r²SCAN+rVV10 run on hexagonal MoTe2(0001) covered by Cs2P3(001) finished: ideal work of separation = 0.254 J/m^2, minimum interfacial distance = 3.73 Å, interface dipole potential = -2.83 eV
r²SCAN+rVV10 run on P4/nmm SnO(001) on Cmce Ta3I7(001) finished: ideal work of separation = 0.165 J/m^2, minimum interfacial distance = 3.93 Å, interface dipole potential = -0.589 eV
r²SCAN+rVV10 run on RbTmO2(0001) covered by K3Sb(0001) finished: ideal work of separation = 0.743 J/m^2, minimum interfacial distance = 2.57 Å, interface dipole potential = 3.00 eV
r2SCAN run on CaCdHf2O6 (space group R-3) finished: net spin moment = 0.00 μB/atom